At the PBEsol level, Nb3V3S8 in Pm (+2.4% biaxial strain in the (100) plane) shows a mean atomic volume of 17.9 Å³ per atom.
According to PBE, ZrTaC2 in R-3m has a mean atomic volume of 12.0 Å³ per atom.